We ran PBE0-D3(BJ) on gaseous Os(PF3)5 and found that its closest Os-P separation between the central atom and its ligands is 2.221 angstrom, its longest Os–P coordination distance at the Os center is 2.250 angstrom, its central Os atomic charge from intrinsic atomic orbitals is -0.31 e and its QTAIM atomic charge q(Os) at the central atom is -0.10 e.